Simulation summary

formula  symmetry  case  functional  shortest bond length of B at the dislocation core in the 0 charge state [Å]  q_Löwdin(B) at the dislocation core, defect charge q = 0 [e]  Hirshfeld moment on the B atom at the dislocation core (q = 0) [μB]  distance of the lowest-energy site from the dislocation core centre, charge state 0 [Å]  percentage excess in Voronoi volume, in the pristine core, at its preferred site in charge state 0 [%]
hexagonal SiC  P63mc  B_C at the C core of the vacancy-type Frank partial dislocation, 4H polytype, Burgers vector 1/4[0001], line along ⟨11-20⟩, fault plane (0001), lowest core structure found, one defect per 12.3 Å of line  r2SCAN  1.65  -0.30  0.19  0.4  -14.0